Compound; Symmetry; Case; Theory; Remark; Result
Li2Cd3(SeO3)4; P-1; -; r2SCAN shifted to the HSE06 gap; -; "direct absorption edge (α = 1 μm⁻¹) 5.25 eV; calculated excess of the optical onset over the energy gap 0.21 eV; direct absorption edge (α = 10 μm⁻¹) 5.73 eV; coefficient of direct absorption for 589 nm light 0.00 per μm; ideal solar cell efficiency for a 0.5 μm thick absorber with direct absorption only 0.0 %"
ScNbCo2Sb2; Pmn21; -; DFT-r2SCAN; -; "elastic modulus c44 76.0 GPa; elastic modulus c55 74.7 GPa; elastic modulus c66 102 GPa"
C₁₅H₁₂N₄O₂; P-1; -; r2SCAN+rVV10; -; volume per atom 10 Å³ per atom
Ta5Cr; C2/m; -; DFT-r2SCAN; -; "5d orbital population per Ta atom (occupied states) 4.0; centroid of the occupied Ta 5d PDOS (EF = 0) -1.88 eV; 3d orbital population per Cr atom (occupied states) 5.2; centroid of the occupied Cr 3d PDOS (EF = 0) -1.36 eV"
Mn₂PaO₆; I4/mmm; -; r2SCAN+U; -; "ħω_p (intraband, unscreened) 3.26 eV; smallest principal value of unscreened ħω_p 0.19 eV; ħω of the lowest plasmon 1.43 eV; interband absorption onset energy 0.56 eV; optical transparency window width ΔE above the plasmon 0.14 eV; opaque-surface solar absorptance α_sol 66 %"
Eu₃Pd₂; R-3; -; DFT-r2SCAN; -; "absorptive part of the interband relative permittivity at 3 eV 8.3; absorptive part of the interband relative permittivity at 5 eV 4.6"
CoP₂O₇; P-1; -; r2SCAN+U; Some of its fitted couplings may be false, so none of these values can be relied on; "antiferromagnetic ordering temperature 8.7 K; TMF 12 K; paramagnetic Curie–Weiss temperature 2.2 K; magnon band width 11 meV; fastest spin-wave speed 2.8 km/s; velocity of the slowest spin waves 0.97 km/s"
RbBS₂; R-3c; -; r2SCAN+rVV10; -; energy offset between the first and second valence bands 0.08 eV
C₅H₁₃KN₂O₉P₂; P-1; -; r2SCAN+rVV10; -; "3p orbital population per K atom (occupied states) 6.0; barycentre of the filled part of the K 3p band referenced to the valence band edge Ev -10.87 eV; 2p orbital population per C atom (occupied states) 2.8; barycentre of the filled part of the C 2p band referenced to the valence band edge Ev -5.28 eV; 3p orbital population per P atom (occupied states) 1.4; barycentre of the filled part of the P 3p band referenced to the valence band edge Ev -5.46 eV"
Ti₄NbC₃N₂; R-3m; -; DFT-r2SCAN; -; "reflectance at a wavelength of 450 nm 33 %; reflectance at a wavelength of 550 nm 29 %; reflectance at a wavelength of 633 nm 32 %; reflectance at a wavelength of 650 nm 34 %"
Mn₂PtAuSb₂; R3m; -; DFT-r2SCAN; -; "unscreened plasma frequency 4.24 eV; Fermi-surface rms average of vF 8.50 ×10⁵ m/s; product of electrical resistivity ρ and carrier mean free path λ 24.6 ×10⁻¹⁶ Ω m²; minimum plasma frequency 4.14 eV; highest plasma frequency ωp in any direction 4.28 eV; ρ0λ along the best axis 23.6 ×10⁻¹⁶ Ω m²"
Cs₄EuSn₃Se₉; R3; 119Sn Mössbauer spectrum; r2SCAN+rVV10; -; "tin isomer shift referenced to SnO₂ or CaSnO₃ 1.61 mm/s; quadrupole splitting (QS) at the Sn site -0.87 mm/s; Sn-site Vzz 9.42 ×10²¹ V/m²; (Vxx − Vyy)/Vzz at the Sn site 0.84"
CuSiO3·H2O; R-3; -; r2SCAN+U; -; "H–O nearest-neighbor distance 0.98 Å; Si–O nearest-neighbor distance 1.61 Å; Cu–O nearest-neighbor distance 1.95 Å"
Ba2PtPuO6; C2/m; -; r2SCAN shifted to the HSE06 gap; -; "nb(589 nm) 2.23; refractive index for 589 nm light polarised at an angle of 12° to the a-axis 2.32; n (λ = 589 nm, E at 12° to c) 2.86"
Ta₅Nb₆Pt; Immm; -; DFT-r2SCAN; -; ρλ figure of merit along the worst transport axis 9.61 ×10⁻¹⁶ Ω m²
Sc₂TiS₄; C2/m; -; r2SCAN shifted to the HSE06 gap; -; "n(0) 3.19; electronic dielectric constant 10.2; refractive index n (λ = 589 nm) 3.20; Δn (long-wavelength limit) 0.623; refractive-index anisotropy at 589 nm 1.314; direct absorption edge (α = 1 μm⁻¹) 1.45 eV"
Y₂MnF₈; C2/m; -; r2SCAN+U; -; "ratio of bulk modulus to shear modulus 2.05; longitudinal speed of sound 5.51 km/s; speed of sound (transverse waves) 3.00 km/s; average elastic wave velocity vm 3.34 km/s; Debye temperature (ΘD) 437 K; κ_min 1.2 W/(m·K)"
Sr₄N₂F₅; Immm; -; DFT-r2SCAN; -; "average partial charge on strontium by Bader partitioning 1.61 e; average partial charge on nitrogen by Bader partitioning -1.04 e; average partial charge on fluorine by Bader partitioning -0.87 e"
Rb₂YInCl₆; P2₁/c; -; r2SCAN+rVV10; -; me* 1.10 m_e
ZrTi₂Ni₂Pd₂As₄; Pm; -; DFT-r2SCAN; -; "4d orbital population per Zr atom (occupied states) 3.0; centroid of the occupied Zr 4d PDOS (EF = 0) -3.12 eV; 3d orbital population per Ti atom (occupied states) 3.0; centroid of the occupied Ti 3d PDOS (EF = 0) -2.33 eV; 3d orbital population per Ni atom (occupied states) 8.9; centroid of the occupied Ni 3d PDOS (EF = 0) -2.22 eV"
CoNiSi; Pnma; -; DFT-r2SCAN; -; Fermi-level density of states 0.59 per eV per atom
Na₂Sc₃Cl₈; Cm; -; DFT-r2SCAN; -; volume per atom 24 Å³ per atom
LaIn₂Sn; P4/mmm; -; DFT-r2SCAN; -; bulk modulus B 56 GPa
Cu₅MoCl₁₂; C2/m; -; r2SCAN+U+rVV10; -; "Cu–Cl nearest-neighbor distance 2.30 Å; Mo–Cl nearest-neighbor distance 2.45 Å"
Zr₃OsCu; Cmcm; 189Os Mössbauer spectrum; DFT-r2SCAN; -; Os IS (vs. 189Ir source) -1.96 mm/s
Ni5PdSe8; F-43m; -; DFT-r2SCAN; -; E_f -0.4 eV per atom
Sr2YPaP4; P2/m; -; r2SCAN+SOC; -; "valence-band spin splitting 0.00 meV; coefficient α of the SOC-induced valence-band spin splitting 0.00 eV Å; magnitude of the conduction-band spin splitting 0.00 meV; conduction-band spin-splitting coefficient α 0.00 eV Å"
Y₆GeTe₂S₃; C2/m; -; DFT-r2SCAN; -; "4d orbital population per Y atom (occupied states) 2.1; 4s orbital population per Ge atom (occupied states) 1.3; centroid of the occupied Ge 4s PDOS (EF = 0) -8.59 eV; 4p orbital population per Ge atom (occupied states) 3.3; centroid of the occupied Ge 4p PDOS (EF = 0) -2.07 eV; 5s orbital population per Te atom (occupied states) 1.6"
Y₂RuIrZn; Imm2; -; DFT-r2SCAN; -; "unscreened plasma frequency 3.81 eV; Fermi-surface rms average of vF 4.29 ×10⁵ m/s; product of electrical resistivity ρ and carrier mean free path λ 16.0 ×10⁻¹⁶ Ω m²; minimum plasma frequency 3.35 eV; highest plasma frequency ωp in any direction 4.26 eV; ρ0λ along the best axis 13.3 ×10⁻¹⁶ Ω m²"
C₈H₉N₃O₃; P2₁; -; r2SCAN+SOC; -; "valence-band spin splitting 0.00 meV; magnitude of the conduction-band spin splitting 0.00 meV"
Sr₂LuSbO₆; R-3; -; DFT-r2SCAN; -; energy offset between the first and second valence bands 0.07 eV
Ca₂PtAs₂; C2/m; -; DFT-HSE06; -; calculated bandgap 0.0 eV